Simulation summary

Task: estimate the rev-vdW-DF2//r2SCAN+rVV10 result for the reaction [C4H7O]* + MoOCl4 → Cl* + [C4H7O]MoOCl3* at a full inhibitor layer of butanal (bound by butanal → C4H7O* + ½ H2; 4.0 per nm²) on clean (110) facet of W (1.48 nm² of surface per supercell) (remark: not checked against measurements).
Answer: reaction energy before product desorption, relative to the separated reactants -1.36 eV

Task: estimate the LAK ΔSCF on r2SCAN geometries result for an O atom (bonded to 3 Hf at 2.01 to 2.25 Å; 2.8 Å from the defect's centre; 3.0 Å into the monoclinic HfO2(010) from the electrode's outer plane) at a Ti vacancy (in the electrode's outer plane) in a stack of m-phase HfO2(010) film between TiN(001) contacts (remark: atoms' shifts narrowly missed their lab check; one small model of the interface; the stack has a lower, rebuilt form; the oxide's binding energies are probably too high).
Answer: O 1s CEBE (zero at E_F, scale calibrated to one measured line) 530.28 eV

Q: What does r2SCAN give for an O atom (bonded to 2 In and 2 Zn at 1.90 to 2.34 Å) in amorphous InGaZnO4 of low density (5.24 g/cm³) (defect-free, quenched sample 8) (remark: such values missed their lab check; a learned potential made the glass)?
A: The oxygen-17 quadrupolar coupling C_Q is -3.16 MHz and the EFG asymmetry parameter η is 0.50.

Q: What does PBEsol give for polar orthorhombic (Pca21) HfO2 with Be on 9.38% of the cation sites and compensating vacancies on 4.69% of the O sites (stress-free, one quasi-random Hf29Be3O61 cell) (remark: not checked against measurements; the polar phase is strongly distorted; a more distorted form of the stress-free polar phase is lower)?
A: The computed band-gap energy (counting any defect levels) is 4.07 eV.